[r2SCAN+SOC] orthorhombic Sn₂Si₃C₄Ge in Imm2, #44 (remark: doubtful: it includes the strain energy of another functional's geometry): E_f = 0.34 eV atom⁻¹
[r2SCAN+rVV10] tetragonal ScRh₂Si₂ in I4/mmm, #139 (remark: doubtful: it includes the strain energy of another functional's geometry): E_f = -1.09 eV atom⁻¹